DFT results

When ZnGePAs (R3m, #160) is calculated with GGA-PBEsol, the density of electronic states g(E) within roughly 0.2 eV on either side of the Fermi level is 0.229 states/eV per atom and the mean Fermi speed is 4.426 10⁵ m/s. When silver cobalt oxide (AgCoO2) (P4/mmm, #123) is calculated with BLYP (remark: not the ground state), the density of electronic states g(E) within roughly 0.2 eV on either side of the Fermi level is 1.232 states/eV per atom, the mean Fermi speed is 1.894 10⁵ m/s, the spin polarization near the Fermi level is -72.11 %, the highest spin magnetic moment among all atomic sites is 2.622 μ_B and the total energy with respect to the R-3m structure is 498.2 meV atom⁻¹. We ran MS2 on LaYRu4P4 (C2/m) and found that its density of electronic states g(E) within roughly 0.2 eV on either side of the Fermi level is 0.370 states/eV per atom. When TlPd5As (P4/mmm, #123) (+1% uniaxial strain along [100]) is calculated with r²SCAN, the density of electronic states g(E) within roughly 0.2 eV on either side of the Fermi level is 0.157 states/eV per atom, the energy difference ΔE with respect to the unstrained lattice is 0.485 meV atom⁻¹ and the σ_uniaxial (tensile > 0) is 0.963 GPa. We ran GGA-PBEsol on WNb (Cmmm, #65) and found that its density of electronic states g(E) within roughly 0.2 eV on either side of the Fermi level is 0.607 states/eV per atom and its mean Fermi speed is 7.685 10⁵ m/s. We ran revTPSS on ordered PdNiSe0.5S0.5Te (P3m1, #156) and found that its density of electronic states g(E) within roughly 0.2 eV on either side of the Fermi level is 0.581 states/eV per atom. We ran DFT-LDA on NiPtFe6 (P4/mmm, #123) (-2.25% biaxial strain in the (110) plane) and found that its density of electronic states g(E) within roughly 0.2 eV on either side of the Fermi level is 1.075 states/eV per atom, its spin polarization near the Fermi level is -52.37 % and its highest spin magnetic moment among all atomic sites is 2.629 μ_B. When MnCr3Se4 (P2/m, #10) (+3.6% uniaxial strain along [100], other dimensions held) is calculated with GGA-PBE, the density of electronic states g(E) within roughly 0.2 eV on either side of the Fermi level is 0.755 states/eV per atom, the spin polarization near the Fermi level is -17.79 % and the highest spin magnetic moment among all atomic sites is 3.715 μ_B. When VTaSe5 (I4mm, #107) (at 1.5 GPa) is calculated with GGA-PBE, the density of electronic states g(E) within roughly 0.2 eV on either side of the Fermi level is 0.641 states/eV per atom, the spin polarization near the Fermi level is 11.75 % and the highest spin magnetic moment among all atomic sites is 0.364 μ_B. We ran rev-vdW-DF2 on InBNAs (P3m1, #156) (on the lattice of InBNP) and found that its density of electronic states g(E) within roughly 0.2 eV on either side of the Fermi level is 0.409 states/eV per atom. We ran r²SCAN on manganese (Mn) (Im-3m, #229) (remark: not the ground state) and found that its density of electronic states g(E) within roughly 0.2 eV on either side of the Fermi level is 1.900 states/eV per atom, its mean Fermi speed is 2.425 10⁵ m/s, its spin polarization near the Fermi level is 76.53 %, its C11 is 102.0 GPa, its C12 is 357.5 GPa and its C44 is 141.8 GPa. When Sn4Ni3Au (C2/m, #12) is calculated with r²SCAN, the density of electronic states g(E) within roughly 0.2 eV on either side of the Fermi level is 0.479 states/eV per atom. When PbSiGe2 (Pmm2, #25) (on the lattice of SnSiGe2) is calculated with DFT-LDA (remark: doubtful), the density of electronic states g(E) within roughly 0.2 eV on either side of the Fermi level is 0.074 states/eV per atom. When NbMoS4 (P-6m2) (+1% uniaxial strain along [1-100]) is calculated with GFN1-xTB (tight binding), the density of electronic states g(E) within roughly 0.2 eV on either side of the Fermi level is 0.749 states/eV per atom, the energy difference ΔE with respect to the unstrained lattice is 0.677 meV atom⁻¹ and the σ_uniaxial (tensile > 0) is 1.146 GPa. We ran BLYP on Nb3Al (R-3m, #166) and found that its density of electronic states g(E) within roughly 0.2 eV on either side of the Fermi level is 0.812 states/eV per atom and its mean Fermi speed is 4.540 10⁵ m/s. When AlWTi (Fmm2, #42) (-2.4% uniaxial strain along [010], other dimensions held) is calculated with GGA-PBEsol, the density of electronic states g(E) within roughly 0.2 eV on either side of the Fermi level is 0.833 states/eV per atom, the energy difference ΔE with respect to the unstrained lattice is 9.429 meV atom⁻¹ and the σ_uniaxial (tensile > 0) is -7.769 GPa.